Calculated properties

Task: estimate the r²SCAN result for the (123) surface of Ca6Au5Sb (Immm).
Answer: E_vac − EF 3.00 eV